N12 gives Ge substituting for Si (5-fold site) in La2Pt4CuSi3 (C222) (1 in 9) a DOS within ~0.4 eV of E_F of 0.559 states/eV per atom.
HSE06 predicts that Pb on the Ga site (12-fold site) in Ga5PdSc3 (P-62m) (6.67% Pb) has a DOS within ~0.4 eV of E_F of 0.249 states/eV per atom.
LDA predicts that a neutral Ru vacancy (site 2 of 2) in Al16Ru7Ti6 (Fm-3m) (29-atom cell) has a DOS within ~0.4 eV of E_F of 0.725 states/eV per atom.
WC predicts that GaMg2 (P-62c) (remark: doubtful) has a DOS within ~0.4 eV of E_F of 0.332 states/eV per atom.
MS-B86bl predicts that GaHf2N (R-3m) has a DOS within ~0.4 eV of E_F of 0.336 states/eV per atom.
HSE03 gives Mg14MnBi (P-6m2) a DOS within ~0.4 eV of E_F of 0.409 states/eV per atom, a spin polarisation in the vicinity of the Fermi level of -6.45 % and a largest single-site spin moment (m_max) of 4.606 μ_B.
r2SCAN+SOC gives P substituting for S in Ag2CuSbS4 (I-42m) (1 in 16) a DOS within ~0.4 eV of E_F of 0.249 states/eV per atom.
HSE06 gives In on the Nb site in A15 niobium-three-tin (Pm-3n) (1 in 24) a DOS within ~0.4 eV of E_F of 0.681 states/eV per atom.
HSE06 predicts that a neutral W-on-Pd antisite defect (site 1 of 5) in Sn3Pd12W (P4/mmm) (32-atom cell) has a DOS within ~0.4 eV of E_F of 0.364 states/eV per atom.
LDA gives ordered Hf0.75Zr0.25C (Pm-3m) a DOS within ~0.4 eV of E_F of 0.149 states/eV per atom.
PBEsol gives a neutral Y-on-La antisite defect in Co2YLa (Amm2) (28-atom cell) a DOS within ~0.4 eV of E_F of 1.187 states/eV per atom.
r2SCAN+SOC gives a neutral In-on-Te antisite (site 1 of 3) in In8Te3Se2S3 (Cm) (48-atom cell) a DOS within ~0.4 eV of E_F of 0.314 states/eV per atom.
r2SCAN predicts that Sc2GeTe (R-3m) has a DOS within ~0.4 eV of E_F of 0.168 states/eV per atom.
LDA predicts that Br substituting for S (next to 3 Nb) in NbPtS4 (P-3m1) (1 in 16) has a DOS within ~0.4 eV of E_F of 0.343 states/eV per atom.
HSE06 predicts that Ta on the Zr site in In9Zr2 (P-3m1) (1 in 6) has a DOS within ~0.4 eV of E_F of 0.352 states/eV per atom.
r2SCAN predicts that Ag2Au3Ba3 (Cmcm) has a DOS within ~0.4 eV of E_F of 0.441 states/eV per atom.
PBEsol predicts that Cd on the Ga site (2-fold site) in Ga5Co (I4/mcm) (1 in 20) has a DOS within ~0.4 eV of E_F of 0.442 states/eV per atom.
SCAN predicts that pašavaite (Pb2Pd3Te2) has a DOS within ~0.4 eV of E_F of 0.310 states/eV per atom.
HSE06 gives Zr8N2O (C2/m) a DOS within ~0.4 eV of E_F of 0.432 states/eV per atom.
rev-vdW-DF2 gives TaW4MoN6 (P3m1) a DOS within ~0.4 eV of E_F of 0.669 states/eV per atom.
r2SCAN predicts that ReCa3O6 (P21/c) has a DOS within ~0.4 eV of E_F of 0.247 states/eV per atom, a spin polarisation in the vicinity of the Fermi level of 89.47 % and a largest single-site spin moment (m_max) of 0.529 μ_B.
r2SCAN-L gives ordered AlTe0.5S0.5 (P4/mmm) a DOS within ~0.4 eV of E_F of 0.344 states/eV per atom and a mixing energy relative to AlTe and AlS in the Fm-3m structure of 97.61 meV atom⁻¹.
r2SCAN predicts that a neutral Pt vacancy (site 1 of 3) in Pt7Mn (I4/mmm) (32-atom cell) has a DOS within ~0.4 eV of E_F of 0.976 states/eV per atom, a spin polarisation in the vicinity of the Fermi level of -1.02 % and a largest single-site spin moment (m_max) of 4.267 μ_B.
r2SCAN+SOC gives Sr substituting for Ba in Ba2Cu6P3 (P-62m) (1 in 6) a DOS within ~0.4 eV of E_F of 0.223 states/eV per atom.
SG4 gives Au on the Cu site in CuNiSrSi (P-6m2) (1 in 8) a DOS within ~0.4 eV of E_F of 0.501 states/eV per atom.
PBEsol gives a neutral Y vacancy (next to 2 Ga, 6 In and 6 Y) in GaIn5Y6 (C2/m) (36-atom cell) a DOS within ~0.4 eV of E_F of 0.588 states/eV per atom.
HSE06 predicts that ZrIrRhIn (I-4m2) has a DOS within ~0.4 eV of E_F of 0.202 states/eV per atom.
HSEsol predicts that ordered Sn0.5Ge0.5 (P-1) has a DOS within ~0.4 eV of E_F of 0.030 states/eV per atom.
PBEsol predicts that RhSrO4 (C2/c) has a DOS within ~0.4 eV of E_F of 0.723 states/eV per atom, a spin polarisation in the vicinity of the Fermi level of 6.93 % and a largest single-site spin moment (m_max) of 0.567 μ_B.
PBEsol predicts that Ba on the Eu site in Fe2EuSi2 (I4/mmm) (1 in 5) has a DOS within ~0.4 eV of E_F of 1.732 states/eV per atom, a spin polarisation in the vicinity of the Fermi level of 62.70 %, a net μ_spin per cell of 23.69 μ_B and a largest single-site spin moment (m_max) of 6.615 μ_B.
r2SCAN gives Ni8N (Fm-3m) a DOS within ~0.4 eV of E_F of 1.194 states/eV per atom, a spin polarisation in the vicinity of the Fermi level of -54.38 % and a largest single-site spin moment (m_max) of 0.821 μ_B.
PBEsol predicts that Pt on the Cu site (site 3 of 5) in InCu10La (Pmmm) (1 in 20) has a DOS within ~0.4 eV of E_F of 0.413 states/eV per atom.